crystal & space group & case & expt. & theory & result \\
\hline
HfZr$_2$Rh$_6$Ga$_3$ & Immm, No. 71 & at p = 7.5 GPa & - & r²SCAN & lowest optical phonon at the zone centre (negative if imaginary) 104.1 cm⁻¹ \\
Ag$_2$InSnSb$_2$ & R3m, No. 160 & -0.75% [0001] uniaxial strain & - & r²SCAN & lowest optical phonon at the zone centre (negative if imaginary) 33.25 cm⁻¹ \\
Ca$_2$Os$_2$Ge$_2$C & C2/m, No. 12 & sheared by +3.6% between the [010] and [001] axes & - & HISS & lowest optical phonon at the zone centre (negative if imaginary) 111.9 cm⁻¹ \\
In$_2$BiSbS$_6$ & Pmn2$_1$, No. 31 & - & - & HSE06 & lowest optical phonon at the zone centre (negative if imaginary) 19.48 cm⁻¹ \\
Ge$_2$N$_2$O & Cmc2$_1$, No. 36 & +2% [010] uniaxial strain, lateral dimensions fixed & Ge2N2O (phase not stated): refractive index = 1.8 (film, GeO2 layer nitrided by long ammonia anneal) & PBEsol & lowest optical phonon at the zone centre (negative if imaginary) 136.9 cm⁻¹; mean electronic relative permittivity 4.157; long-wavelength refractive index (mean over directions) 2.039 \\
Sc2InGaO6 & P-3m1 & - & - & r²SCAN & lowest optical phonon at the zone centre (negative if imaginary) 83.44 cm⁻¹ \\
PdInSn & Ima2, No. 46 & - & - & r²SCAN & lowest optical phonon at the zone centre (negative if imaginary) 73.70 cm⁻¹ \\
Rb2Pt & Fm-3m & - & - & PET-MAD-S 1.6+D3(BJ) (machine-learned potential) & lowest optical phonon at the zone centre (negative if imaginary) 75.01 cm⁻¹; mean lattice thermal conductivity at 300 K 1.712 W/(m K); mean lattice thermal conductivity at 300 K with a single isotope of each element 1.717 W/(m K) \\
LaAsO$_4$ & I4$_1$/a, No. 88 & at p = 1.5 GPa & - & r2SCAN+D3(BJ)-ATM & lowest optical phonon at the zone centre (negative if imaginary) 113.3 cm⁻¹; mean electronic relative permittivity 3.740; long-wavelength refractive index (mean over directions) 1.934; birefringence (extraordinary less ordinary index) -0.013 \\
Sr$_2$CuGe & Amm2, No. 38 & - & - & PET-OMAD-S (machine-learned potential) & lowest optical phonon at the zone centre (negative if imaginary) 61.73 cm⁻¹ \\
Cs$_4$Sn$_3$PbSb$_4$ & P3m1, No. 156 & (10-10)-plane biaxial strain: -2.4% & - & SevenNet-0 (machine-learned potential) & lowest optical phonon at the zone centre (negative if imaginary) 21.44 cm⁻¹ \\
AuBiS$_2$ & R-3m, No. 166 & (0001)-plane biaxial strain: -0.75% & - & WC & lowest optical phonon at the zone centre (negative if imaginary) 42.15 cm⁻¹ \\
Sr$_2$RhGaN & P4/mmm, No. 123 & - & - & PBEsol & lowest optical phonon at the zone centre (negative if imaginary) 26.25 cm⁻¹ \\
HfTiSe$_4$ & P2/m, No. 10 & +2% equibiaxial strain in (100), other strain components zero & - & rVV10 & lowest optical phonon at the zone centre (negative if imaginary) -89.48 cm⁻¹ \\
Y$_3$Ru$_2$Ni & P4/mmm, No. 123 & (110)-plane biaxial strain: +2% & - & PBEsol & lowest optical phonon at the zone centre (negative if imaginary) 61.93 cm⁻¹ \\
Rb2TiBr6 & I4/m & - & - & PBEsol & lowest optical phonon at the zone centre (negative if imaginary) 18.31 cm⁻¹; mean electronic relative permittivity 4.335; long-wavelength refractive index (mean over directions) 2.082 \\
Co$_2$NiAl & P4/mmm, No. 123 & - & - & HSE06 & lowest optical phonon at the zone centre (negative if imaginary) 175.1 cm⁻¹ \\
Mg2SbH & P4/nmm & - & - & PBEsol & lowest optical phonon at the zone centre (negative if imaginary) -58.33 cm⁻¹ \\
TaNi$_2$Ga & P4/mmm, No. 123 & - & - & PBEsol & lowest optical phonon at the zone centre (negative if imaginary) 126.0 cm⁻¹; resistivity from phonons at 300 K (in the basal plane) 11.98 μΩ cm; resistivity from phonons at 300 K (along c) 14.66 μΩ cm; electron-phonon coupling constant λ 0.423; electrons' mean free path at 300 K 7.075 nm \\
Pd$_4$CuIn & P3m1, No. 156 & - & - & SevenNet-0 (machine-learned potential) & lowest optical phonon at the zone centre (negative if imaginary) 45.17 cm⁻¹ \\
AuCd-type MoPt & - & -1% [001] uniaxial strain & - & PBEsol & lowest optical phonon at the zone centre (negative if imaginary) 99.17 cm⁻¹ \\
La$_4$NiGa$_3$ & Pmm2, No. 25 & - & - & r²SCAN & lowest optical phonon at the zone centre (negative if imaginary) -28.90 cm⁻¹ \\
SrScAlTeSe$_3$ & Aem2, No. 39 & - & - & PBEsol & lowest optical phonon at the zone centre (negative if imaginary) 47.73 cm⁻¹; mean electronic relative permittivity 6.909; long-wavelength refractive index (mean over directions) 2.629 \\
CuAg$_2$C$_3$N$_3$S$_3$ & Cm, No. 8 & (001)-plane biaxial strain: +2.4% & - & r²SCAN & lowest optical phonon at the zone centre (negative if imaginary) 31.37 cm⁻¹; mean electronic relative permittivity 3.633; long-wavelength refractive index (mean over directions) 1.906 \\
Hg3ZnSeTe3 & Pmm2 & +2.4% biaxial strain in the (001) plane & - & PET-OMAD-S (machine-learned potential) & lowest optical phonon at the zone centre (negative if imaginary) 20.78 cm⁻¹ \\
LuLi$_2$GaS$_4$ & I-4, No. 82 & - & - & r2SCAN+D4 & lowest optical phonon at the zone centre (negative if imaginary) 90.65 cm⁻¹; mean electronic relative permittivity 4.290; long-wavelength refractive index (mean over directions) 2.071; birefringence (extraordinary less ordinary index) 0.051 \\
Mg$_7$In & Fm-3m, No. 225 & - & - & SOGGA & lowest optical phonon at the zone centre (negative if imaginary) 90.27 cm⁻¹ \\
CdGeP$_2$ chalcopyrite & - & - & - & optB88-vdW & lowest optical phonon at the zone centre (negative if imaginary) 60.02 cm⁻¹ \\
WSTe & R3m, No. 160 & at p = 2 GPa & - & rev-vdW-DF2 & lowest optical phonon at the zone centre (negative if imaginary) 152.8 cm⁻¹; mean lattice thermal conductivity at 300 K 28.73 W/(m K); lattice thermal conductivity across the c axis at 300 K 40.29 W/(m K); lattice thermal conductivity along the c axis at 300 K 5.589 W/(m K); mean lattice thermal conductivity at 300 K with a single isotope of each element 30.55 W/(m K) \\
Ta2NbMo3 & P4/mmm & - & - & PET-OMat-S (machine-learned potential) & lowest optical phonon at the zone centre (negative if imaginary) 66.63 cm⁻¹ \\
SnGe$_3$C$_2$ & P3m1, No. 156 & - & - & PBEsol & lowest optical phonon at the zone centre (negative if imaginary) 66.01 cm⁻¹ \\
Ni$_2$AuZn & Cmmm, No. 65 & - & - & vdW-DF3-opt2 & lowest optical phonon at the zone centre (negative if imaginary) 57.17 cm⁻¹ \\